First-principles data

HSE06 run on O vacancy with added 2 H near the interface of SiO2 on the polar faces of 4H-SiC, d = 5.0 Å into a-SiO₂ from interface 1, 4H-SiC(0001) Si face / a-SiO₂ (remark: one site in one model; one charge is only metastable; the passivant doesn't stay bonded at the defect; this method missed its lab check) finished: transition level above valence band of 4H-SiC (+4/+3) = -0.15 eV, transition level above valence band of 4H-SiC (+4/+2) = -1.42 eV, transition level above valence band of 4H-SiC (+3/+2) = -2.69 eV, transition level above valence band of 4H-SiC (+2/0) = -0.05 eV, transition level above valence band of 4H-SiC (+1/0) = -2.02 eV
r²SCAN run on interstitial C near the interface of Al2O3 on 4H-SiC(0001), 4.0 Å into the amorphous Al2O3 from interface 2, the C face, (000-1), of 4H-SiC against Al2O3, bonded to 1 Al + 2 O at charge +2, bonded to 5 Al at charge -4 (remark: one site in one model; a metastable level in HSE06; not converged with the cell's size; the same calculation in HSE06 missed its lab check) finished: transition level above valence band of 4H-SiC (+2/+1) = 0.58 eV